Within r2SCAN meta-GGA, intermetallic Sc2RuAg3 (No. 123) is found to have a permittivity at 633 nm (ε1) of -4.1 and a permittivity at 633 nm (ε2) of 14.
GeSeF (No. 12) was studied in r²SCAN+rVV10, where its shear modulus equals 10.3 GPa, its Young's modulus equals 25.5 GPa, its Poisson ratio equals 0.24, its density equals 4.14 g/cm³, its hydrostatic bulk modulus equals 11.0 GPa and its universal anisotropy index equals 7.7.
Within r2SCAN meta-GGA, ordered W0.1875Mo0.8125 (No. 38) is found to have a states at the Fermi level of 0.50 per eV per atom.
intermetallic Nd3Au6Sn5 (No. 59) was studied in r2SCAN meta-GGA, where its volume equals 23.1 Å³ per atom.
Within r2SCAN meta-GGA, intermetallic Au3Zn7 (No. 12) is found to have a resistivity times mean free path along worst axis of 10.5 ×10⁻¹⁶ Ω m².
the rubidium thallium indium chloride Rb2TlInCl6 (No. 14) was studied in r²SCAN+rVV10, where its formation energy equals -1.79 eV per atom.
Na2CaUTe4 (P2/m) was studied in r²SCAN+rVV10, where its sizes of spin moments (with spin-orbit coupling, U) equals 2.05 μB and its net spin moment (with spin-orbit coupling) equals 1.93 μB per formula unit.
intermetallic Au14ZnGa (No. 65) was studied in r2SCAN meta-GGA, where its mean Bader basin volume (Au) equals 17.9 Å³, its mean Bader basin volume (Zn) equals 11.5 Å³ and its mean Bader basin volume (Ga) equals 12.6 Å³.
Within r2SCAN meta-GGA, Cs2Sn(IO3)6 (R-3) is found to have an electrons per atom (filled shells, Cs 5p) of 6.0, a band centre from the valence band top (filled shells, Cs 5p) of -5.32 eV, an electrons per atom (filled shells, Sn 5s) of 0.6, a band centre from the valence band top (filled shells, Sn 5s) of -7.22 eV, an electrons per atom (filled shells, Sn 5p) of 0.9 and a band centre from the valence band top (filled shells, Sn 5p) of -4.72 eV.
BiMnAlO5 (Pbam) was studied in r²SCAN+U, where its sizes of spin moments (with spin-orbit coupling, Mn) equals 2.57 μB.
Within r2SCAN meta-GGA, intermetallic MgIr6Ga5 (No. 65) is found to have a formation energy of -0.51 eV per atom.
NaFeO2 (P41212) was studied in r²SCAN+U, where its bulk modulus equals 72 GPa.
Within r²SCAN+U, the mercury plutonium oxide HgPuO4 (No. 14) is found to have a sizes of spin moments (with spin-orbit coupling, Pu) of 1.70 μB and a net spin moment (with spin-orbit coupling) of 1.86 μB per formula unit.
Within r²SCAN+rVV10, the rubidium mercury zinc selenide Rb2HgZn2Se4 (No. 12) is found to have an energy above hull of 39 meV/atom, a cohesive energy of 2.76 eV/atom, a density of 5.54 g/cm³ and a formation energy with spin-orbit coupling of -0.914 eV/atom.
the cesium silver gold arsenide Cs4AgAuAs2 (No. 12) was studied in HSE06 hybrid DFT, where its theoretical band gap equals 1.49 eV.
Within HSE06 hybrid DFT, the cesium nickel plutonium sulfide Cs2Ni2PuS4 (No. 12) is found to have a theoretical gap of one spin of 3.08 eV.
Within r2SCAN meta-GGA, the lanthanum tantalum nitride LaTaN3 (No. 12) is found to have a mean Bader charge (La) of 1.94 e, a mean Bader charge (Ta) of 2.51 e and a mean Bader charge (N) of -1.48 e.
C12H15N3O (P-1) was studied in r²SCAN+rVV10, where its field gradient Vzz (O) equals -12.3 ×10²¹ V/m², its field gradient's asymmetry (O) equals 0.87, its quadrupole coupling size (O) equals 7.63 MHz and its highest NQR line (O) equals 2.06 MHz.
Within r2SCAN meta-GGA, the scandium selenide Sc2Se3 (No. 148) is found to have an elastic constant (C15) of 0.1 GPa.
intermetallic MnFe4Ir15 (No. 123) was studied in r2SCAN meta-GGA, where its states at Fermi level with spin-orbit coupling equals 0.84 per eV per atom and its cohesive energy with spin-orbit coupling equals 6.00 eV/atom.
Y2Ru5SiB2 (No. 127) was studied in r2SCAN meta-GGA, where its quadrupole coupling size (B) equals 0.088 MHz and its highest NQR line (B) equals 0.044 MHz.
Within r²SCAN+U, the lithium nickel gallium oxide Li2NiGaO4 (No. 10) is found to have a hole mass (at 19° from a) of 0.68 m_e, a hole mass (along b) of 2.3 m_e and a hole mass (at 19° from the normal to the ab plane) of 2.7 m_e.
Within r2SCAN meta-GGA, intermetallic ScHfAl2 (No. 123) is found to have a formation energy of -0.39 eV per atom.
intermetallic ZrPd6Cu (No. 123) was studied in r2SCAN meta-GGA, where its elastic constant (C11) equals 275 GPa, its elastic constant (C12) equals 102 GPa, its elastic constant (C13) equals 160 GPa, its elastic constant (C33) equals 218 GPa, its elastic constant (C44) equals 91.8 GPa and its elastic constant (C66) equals 22.0 GPa.